Computed values

SiAs2O7 [P63/m]; LDA (remark: doubtful: it includes the strain energy of another functional's geometry); heat of formation -1.8 eV per atom